HSE06 ΔSCF on r²SCAN geometries run on monoclinic hafnium oxide, Y on the Hf site next to S on the O site, charge +3, on the O site with 3 Hf at 2.04 to 2.14 Å, atom: S with 3 O at 1.64 to 2.02 Å, 3 Hf at 2.52 to 3.03 Å and 1 Y at 3.09 Å, part of the defect (remark: such values missed their lab check, which had only other elements) finished: core-level S 2p binding-energy shift (relative to S on O's site at charge 0) = 5.93 eV